First-principles data

Nd3NS3 (space group Pnma), (001) surface by r2SCAN+rVV10 -> surface energy 0.68 J/m²
KTP-type KSnO(AsO4), (100) face by r2SCAN -> surface energy 1.01 J/m²